First-principles data

formula, space group, system, theory, remark, result
BaCaZr2O6, P4/mmm, -, DFT (PBEsol), doubtful, formation energy -3.31 eV per atom
GaAlN2, No. 156, -1% (0001) biaxial strain, PW91, -, computed smallest direct gap 2.912 eV